rev-vdW-DF2 run on reaction CO2* → CO* + O* on Ir(111) precovered with 3.9 CO per nm², slab cell with a surface area of 1.03 nm² finished: d(O–C) at the transition state for the bond being cleaved = 1.79 Å, transition-state imaginary-mode wavenumber with immobile slab atoms, sign dropped = 382 cm^-1, net atomic Bader charges summed over the adsorbate in the transition state = -0.72 e, ZPE(TS) − ZPE(reactant state) = -0.06 eV
rev-vdW-DF2 run on HCOOH* → CHOH* + O* on Mo(110) precovered with 1.8 CH2CHCHCH2/nm², slab cell with a surface area of 1.12 nm² (remark: the layer has a lower arrangement that the search missed; the barrier may be too high, as the path starts above the reactants' lowest state) finished: d(O–C) at the transition state for the bond being cleaved = 1.76 Å, transition-state imaginary-mode wavenumber with immobile slab atoms, sign dropped = 246 cm^-1, net atomic Bader charges summed over the adsorbate in the transition state = -1.05 e, ZPE(TS) − ZPE(reactant state) = -0.03 eV